Computed values

## Hf3S5 in I41/a
r2SCAN+rVV10 results
energy of formation: -1.79 eV/atom

## Nd2Mn2AlGeSi2 in Amm2
DFT (r2SCAN) results
volume: 19.6 Å³/atom

## Be(NO3)F in R3
r2SCAN+rVV10 results
bulk modulus: 8 GPa

## Co6PdPt in Fm-3m
DFT (r2SCAN) results
net moment: 1.58 μB/atom

## TiTa3N6 in Cm
DFT (r2SCAN) results
energy of formation: -1.35 eV/atom

## Fe4Co4C in I4/mmm, (001) surface plane
DFT (r2SCAN) results
surface energy: 2.33 J/m2

## VMo2Cr in F-43m
DFT (r2SCAN) results
density: 8.59 g/cm³
energy above competing phases: 103 meV/atom
cohesive energy: 4.85 eV/atom
states at Fermi level: 0.51 per eV per atom

## Ti2Nb7WSe14S2 in P-6m2, double counting: fixed, bands: r2scan, kelvin: 600
r2SCAN+DMFT at 600 K with a fixed double counting results
magnetic ions' share of the states at the poorer edge of the gap by DMFT, taken as 0 if there is no gap or a wide band sets it: 0.00 %